Computed values

the gas-phase reaction [In(SiH3)3]2 → 2 In(SiH3)3 was studied in PBE0-D3(BJ) (remark: not checked against measurements), where its ΔH_298K of dissociation equals 82.9 kJ/mol and its entropy of reaction at 298 K and 1 bar equals 188 J/(mol K).

Within rev-vdW-DF2, C ingress at the Si-terminated (10-12) face of NbSi2 (from the most stable adsorbed state of C to its most stable absorbed state at depth ≤ 2.15 Å, at 1.0 atoms/nm²) (remark: not checked against measurements) is found to have an overall classical barrier height (ZPE excluded) of 1.21 eV, a ZPE correction to the activation energy of -0.01 eV and a pre-exponential factor k_0 of the rate coefficient at 300 °C of 6.8e+12 s⁻¹.

CCHCHC(C)C(a) → CCHCHCC(a) + C(a) on the ruthenium (10-15) surface was studied in RPBE//rev-vdW-DF2 (remark: not checked against measurements), where its reaction energy with each species adsorbed separately equals -0.97 eV.

Within rev-vdW-DF2, pseudomorphic Ti on Rh(100) (remark: the same calculation in r2SCAN+rVV10 missed its lab check on wetting) is found to have an energy change per atom on transferring metal from its unstrained bulk to monolayer 1 (negative when it wets) of -0.73 eV, a ΔE_f (ML 2) per atom vs. unstrained bulk metal of -0.06 eV, a ΔE_f (ML 3) per atom vs. unstrained bulk metal of 0.04 eV, a change in surface energy on adding the first monolayer, relative to the bulk metal of -1.61 J m⁻², a mean adatom binding energy in the first ML, gas-phase atom reference (positive = bound) of 6.11 eV and an energy per atom for the first ML to go subsurface, under the outermost substrate layer of -1.01 eV.